Simulation summary

A15 PtTi3 was studied in DFT (PBE), where its net spin moment equals 0.00 μB/atom.
cubic Na3Se [Pm-3m, No. 221] was studied in DFT (PBE), where its net spin moment equals 0.00 μB/atom.
monoclinic Ni5O6 [C2/m, No. 12] was studied in DFT (r2SCAN), where its net spin moment equals 0.00 μB/atom.
SbSI [R-3m] was studied in rev-vdW-DF2, where its net spin moment equals 0.00 μB/atom.
Within r²SCAN+rVV10, monoclinic Cl8Hg2PdTl2 [C2/m, No. 12] is found to have a net spin moment of 0.00 μB/atom.
tetragonal As2FeU [P4/nmm, No. 129] was studied in DFT (r2SCAN), where its net spin moment equals 0.00 μB/atom.
Within DFT (PBE), YFe4B4 [P42/n] is found to have a net spin moment of 0.09 μB/atom.
hexagonal NSn3Zr5 [P63/mcm, No. 193] was studied in DFT (r2SCAN), where its net spin moment equals 0.00 μB/atom.